LDA on r²SCAN geometries gives 1/6[11$\bar{2}$](111) slip in boron arsenide [F$\bar{4}$3m] (glide set, 3% compressive strain normal to the slip plane, including the work done against the constant normal stress) (remark: not checked against measurements) a γ$_{usf}$ with in-plane atomic positions held fixed and relaxation along the plane normal of 2668 mJ/m² and a generalized stacking fault energy (GSFE) at the end of the slip path, relaxed only normal to the fault plane of 88.6 mJ/m².
HSE06 on r²SCAN geometries predicts that 1/3[$\bar{1}$$\bar{1}$23](11$\bar{2}$2) slip in boron nitride [P6$_{3}$mc] (interplanar spacing 0.82 Å at the slip plane) (remark: not checked against measurements) has a γ$_{usf}$ with in-plane atomic positions held fixed and relaxation along the plane normal of 7346 mJ/m².